DFT-r2SCAN run on NaTi₄W₁₈Bi₄ [#123] finished: density = 14.17 g/cm³, energy above competing phases = 66 meV/atom, cohesive energy = 6.44 eV/atom, states at Fermi level = 0.40 per eV per atom
DFT-r2SCAN run on YNbN₂(111) surface [#62] (remark: on (111), C next to Nb and Y, H to N, Nb and Y) finished: barrier to splitting gaseous CH4 in r2SCAN = 0.83 eV, barrier to splitting adsorbed CH4 in r2SCAN = 1.03 eV, transition-state energy for splitting CH4 in r2SCAN = 0.83 eV